DFT results

r²SCAN predicts that Au₃Hf (space group Pmmn) (in the setting with a < b) (remark: not checked against measurements) has an AFS (sum of spin-up and spin-down) of 21.7 Å⁻², an average Fermi velocity of 6.57 ×10⁵ m/s and a density of states at the Fermi level of 0.393 states/(eV atom).